{"formula": "B4PAsSb2", "sg": "R3m, rhombohedral", "case": "ε_[11-20] = +0.5%, uniaxial", "xc": "GGA-PBEsol", "lowest zone-center optical phonon frequency (negative if imaginary) [cm^-1]": 78.64}
{"formula": "Sc4Se3SCl4", "sg": "Fmm2", "case": "+1% biaxial strain in the (001) plane", "xc": "rVV10", "remark": "without LO-TO splitting", "highest optical phonon frequency at Γ [cm^-1]": 307}
{"formula": "Li5Pd", "sg": "P-62m, hexagonal", "xc": "HSE", "remark": "without LO-TO splitting", "highest optical phonon frequency at Γ [cm^-1]": 419}
{"formula": "GaAlB2N4", "sg": "R3m", "case": "at 20 GPa", "xc": "GGA-PBEsol", "atomic volume [A^3/atom]": 7.8}
{"formula": "SnPt2S2TeSe3", "sg": "Cm, monoclinic", "xc": "rVV10", "E_f [eV/atom]": -0.41}
{"formula": "SiC", "sg": "P-6m2, hexagonal", "case": "at p = 4 GPa", "xc": "r2SCAN+rVV10", "change in cell volume [%]": -9.404}
{"formula": "B2 AuZn", "sg": "Pm-3m, cubic", "xc": "LDA", "remark": "without LO-TO splitting", "highest optical phonon frequency at Γ [cm^-1]": 148}
{"formula": "Ti3VC2Si2", "sg": "P3m1, trigonal", "case": "at the lattice parameters of Ti3VC2Ge2", "xc": "r²SCAN", "ρab (phonon-limited, 300 K) [uOhm cm]": 40.73, "phonon-limited electrical resistivity ρc at 300 K [uOhm cm]": 59.70, "mean free path le of conduction electrons at 300 K [nm]": 3.330}
{"formula": "ordered LaAgZn0.5Hg0.5Ga2", "sg": "C222, orthorhombic", "xc": "HISS", "density of states within about 0.2 eV of the Fermi energy [states/eV per atom]": 0.287}
{"formula": "SiSTe", "sg": "R-3m, rhombohedral", "case": "ε_biax = +1.5% in the (0001) plane", "xc": "rVV10", "lowest zone-center optical phonon frequency (negative if imaginary) [cm^-1]": 24.66}
{"formula": "Hf3MoIr2", "sg": "Cmmm", "xc": "mBEEF", "atomic volume [A^3/atom]": 16.9}
{"formula": "In6AlN6Sb", "sg": "R3m, rhombohedral", "xc": "rev-vdW-DF2", "calculated bandgap energy [eV]": 0.00}